Simulation summary

LAK ΔSCF on r²SCAN geometries predicts that an In atom (with a share of the trapped electrons; neighbours O at 2.06, 2.22, 2.28 and 2.31 Å; nearest metal Ga at 2.62 Å; 1.58 Å from the defect) at an O vacancy (charge 0; the missing O was bonded to 2 In and 2 Ga; nearest metals In at 1.6 Å, Ga at 2.0 Å, Ga at 2.4 Å, In at 2.6 Å and Zn at 2.9 Å) in non-crystalline InGaZnO₄ (remark: not checked against measurements; a learned potential made the glass) has an E_B(In 3d) − ⟨E_B(In 3d, defect-free film)⟩ of -0.26 eV. PBEsol ΔSCF on r²SCAN geometries gives In on Si's site next to interstitial Cu in diamond cubic Si in Fd-3m (charge 0, atom: In with 4 Si at 2.50 to 2.60 Å and 1 Cu at 2.69 Å, part of the defect) (remark: such values missed their lab check, which had only other elements; one k-point can split like atoms by about 0.3 eV) an In 3d core-level binding energy shift relative to substitutional In on the Si site in charge state -1 of 0.46 eV.